First-principles data

r²SCAN+rVV10 run on N2 on a Si(100)-(2×1) slab whose dimer atoms each carry one F, coverage 0.85 per nm², intact finished: shortest nonbonded distance from adsorbate N to surface F = 2.92 Å, largest change in N-N bond length on adsorption = 0.000 Å